{"compound": "YGa5N6", "space_group": "Cm", "method": "GGA-PBEsol", "average nearest-neighbor distance at the 4-coordinate Y site [Å]": 2.173}
{"compound": "Al6GaYN8", "space_group": "Pm", "method": "GGA-PBEsol", "average nearest-neighbor distance at the 4-coordinate Y site [Å]": 2.150}
{"compound": "ScY2BN4", "space_group": "Cm", "method": "GGA-PBEsol", "average nearest-neighbor distance at the 4-coordinate Y site [Å]": 2.264}
{"compound": "YGaIn2N4", "space_group": "Cm", "method": "GGA-PBE", "average nearest-neighbor distance at the 4-coordinate Y site [Å]": 2.224}
{"compound": "Al2GaYN4", "space_group": "Pm", "method": "GGA-PBEsol", "average nearest-neighbor distance at the 4-coordinate Y site [Å]": 2.185}
{"compound": "GaY3N4", "space_group": "Pm", "method": "GGA-PBEsol", "average nearest-neighbor distance at the 4-coordinate Y site [Å]": 2.267}
{"compound": "Al4GaYN6", "space_group": "Cm", "method": "GGA-PBE", "average nearest-neighbor distance at the 4-coordinate Y site [Å]": 2.203}